Computed values

compound, symmetry, case, theory, density of states N(E) averaged over approximately EF ± 0.4 eV [states/eV per atom], spin polarization near the Fermi level [%], total spin magnetic moment of the cell [μ_B], highest spin magnetic moment among all atomic sites [μ_B]
hexagonal Ni5 Sc1, "P6/mmm, no. 191", "Mn substituting for Ni (6-fold site), with 6.67% manganese", DFT (PBEsol), 1.094, -15.76, 6.614, 3.047